With derived from HSE06 under pressure (with r²SCAN's cells and pressures), we obtain for orthorhombic ScAl3C3 (Pbca) a magnitude of the derivative of the HSE06 energy gap with respect to ln V of 0.85 eV.